Calculated properties

Within r2SCAN, Hg3BiI3 (Pm) (-1.5% uniaxial strain along [010]) is found to have a first-shell Hg bond distance (max.) of 3.189 Å and a mean ε_trans of 0.636 %. HgSb2SeSCl2 (Cm) (-1% biaxial strain in the (100) plane) was studied in HSE06, where its first-shell Hg bond distance (max.) equals 3.883 Å. Cu2HgGeSeTe3 (Cm) (+1.2% biaxial strain in the (001) plane) was studied in r2SCAN, where its first-shell Hg bond distance (max.) equals 2.863 Å and its ε_⊥ (normal to the (001) plane) equals -1.556 %. C2HgN2O2 (Cmce) (at 1.5 GPa) was studied in HSE06+D3, where its first-shell Hg bond distance (max.) equals 2.022 Å and its (V − V_0)/V_0 equals -8.166 %.